DFT results

Task: estimate the r²SCAN result for TiNbMo<sub>2</sub> [Imm2] (-1.6% [100] uniaxial strain).
Answer: DOS within ~0.2 eV of E<sub>F</sub> 0.801 states/eV per atom, Fermi-surface average of v<sub>F</sub> 4.472 10⁵ m/s, strain-induced change in total energy 3.276 meV per atom and applied uniaxial stress (σ > 0 for tension) -3.962 GPa

Task: estimate the PET-OMat-S+D3(BJ) (machine-learned potential) result for LuAgSe2 [P212121].
Answer: ΔE<sub>f</sub> -1.2 eV per atom

Q: What does PBE give for NbMn<sub>2</sub>Al [Fm-3m] (+0.5% (001) biaxial strain)?
A: The net spin moment is 0.5 μB/atom.

Q: What does SevenNet-0 (machine-learned potential) give for TiSiO4 [Fmmm]?
A: The ΔE<sub>f</sub> is -2.9 eV per atom.